Simulation summary

With HSE06, we obtain for Rh₂Pd₂SbAs (P4mm) a computed band gap including spin-orbit coupling of 0.00 eV. With r2SCAN+rVV10, we obtain for C₂₀H₁₂F₄N₂ (P2₁/c) an average electron effective mass of 6.40 m_e.